Computed values

[PBEsol] Be3Hg3SeTe5 [#156]: mass density = 6.875 g/cm^3, mean nearest-neighbour (NN) spacing = 2.506 Å, length of lattice vector a = 4.203 Å, lattice parameter c = 21.25 Å, mean Hg-site bond distance (CN = 4) = 2.734 Å